{"formula": "WMoS₄", "case": "nanosheet", "xc": "PBE", "conduction band minimum below the vacuum level [eV]": 4.12}
{"formula": "BiSb₃Te₆", "case": "nanosheet, isotropic in-plane strain of +3%", "xc": "HSE06@PBE", "conduction band minimum below the vacuum level [eV]": 4.52}
{"formula": "WTe₂", "case": "nanosheet", "xc": "r²SCAN", "conduction band minimum below the vacuum level [eV]": 3.74}
{"formula": "HfO₂", "case": "nanosheet, isotropic in-plane strain of +2.4%", "xc": "PBE", "conduction band minimum below the vacuum level [eV]": 2.93}
{"formula": "ZrSSe", "case": "sheet", "xc": "LDA", "conduction band minimum below the vacuum level [eV]": 5.45}
{"formula": "WSSe", "case": "nanosheet", "xc": "PBE", "conduction band minimum below the vacuum level [eV]": 3.74}
{"formula": "ScSbSeTe₂", "case": "nanosheet, isotropic in-plane strain of +2%", "xc": "r²SCAN", "remark": "doubtful", "conduction band minimum below the vacuum level [eV]": 4.33}
{"formula": "BiSb₃S₃Te₃", "case": "nanosheet, isotropic in-plane strain of +6%", "xc": "LAK", "remark": "doubtful", "conduction band minimum below the vacuum level [eV]": 4.57}
{"formula": "Li₃ScGa₂S₆", "case": "nanosheet", "xc": "PBEsol", "conduction band minimum below the vacuum level [eV]": 4.54}
{"formula": "ScGeBiTe₄", "case": "nanosheet", "xc": "PBEsol", "remark": "doubtful", "conduction band minimum below the vacuum level [eV]": 4.80}
{"formula": "SnS", "case": "nanosheet", "xc": "PBEsol", "remark": "doubtful", "conduction band minimum below the vacuum level [eV]": 4.35}
{"formula": "SnGeSb₄Te₈", "case": "nanosheet", "xc": "PBEsol", "remark": "doubtful", "conduction band minimum below the vacuum level [eV]": 4.74}
{"formula": "SbP", "case": "sheet", "xc": "r2SCAN+D3(BJ)", "remark": "doubtful", "conduction band minimum below the vacuum level [eV]": 3.82}
{"formula": "SnO", "case": "sheet, +6% biaxial strain in its plane", "xc": "PBE", "conduction band minimum below the vacuum level [eV]": 2.82}
{"formula": "In₂BiSbSe₃Te₃", "case": "nanosheet", "xc": "rev-vdW-DF2", "remark": "doubtful", "conduction band minimum below the vacuum level [eV]": 4.95}
{"formula": "Sn₂SSe", "case": "nanosheet, uniaxial strain ε_xx = +2.4%, x ∥ shortest lattice vector", "xc": "HSE06@PBE", "conduction band minimum below the vacuum level [eV]": 3.40}